With PBEsol, we obtain for Nb2VCr2N5 (space group P1) (Cm ordering) a net magnetic moment μ of 0.5 Bohr magnetons per atom.
With PBEsol, we obtain for Pt6IrFe (space group I4/mmm) a net magnetic moment μ of 0.5 Bohr magnetons per atom.
Calculations on Al3NiFe2 (space group P4/mmm) with TM yield a net magnetic moment μ of 0.1 Bohr magnetons per atom.
With AM05+SOC, we obtain for MgLa2MoO6 (space group R-3) a net magnetic moment μ of 0.2 Bohr magnetons per atom.